Q: What does GFN1-xTB (tight binding) give for GeSi₅ in C2/m (-4.5% uniaxial strain along [010], other dimensions held)?
A: The strain energy is 22.61 meV per atom and the uniaxial stress σ (positive in tension) is -7.483 GPa.

Task: estimate the bond-order (force field) result for Cd5Se2Te3 in I-4m2 (+2.4% shear strain between [110] and [001]).
Answer: strain energy 1.316 meV per atom and shearing stress 0.555 GPa